{"compound": "Mo(110) surface with a 1/2 ML (2×1) oxygen overlayer in threefold sites", "system": "surface Mo atom (bonded to O and 10 Mo, and to O of the adsorbate; 1.0 Å below the adsorbate-free surface's top heavy atom) beside intact adsorbed AlMe2(OiPr), θ = 0.89 nm⁻²", "method": "PBEsol ΔSCF on r2SCAN+rVV10 geometries", "remark": "its lab check passed, but had no case like this; at best metastable, as a reacted form is lower", "Mo 3d5/2 core-electron binding energy (CEBE) from E_F on a scale anchored to one measured line [eV]": 228.18, "Mo 3d5/2 relative binding energy (substrate line set to zero) [eV]": 0.28}